Simulation summary

When the reaction SiHCl* → SiH* + Cl* (decomposition of an adsorbed fragment; the group's Cl moves to a surface Si atom that is two bonds from its site) bridging the two atoms of one dimer (Si and Si) on otherwise adsorbate-free Si0.5Ge0.5(001) 2×1 surface, epitaxially strained to Si (−2.0%) (lateral cell area of 2.36 nm²) is calculated with r2SCAN+rVV10 (remark: one random arrangement of the alloy), the TS distance between the Cl and Si atoms that become bonded is 2.22 Å, the R(Si-Cl) in the transition-state geometry, bond broken is 2.60 Å and the lower bound on the imaginary frequency of the transition state is 111 cm⁻¹.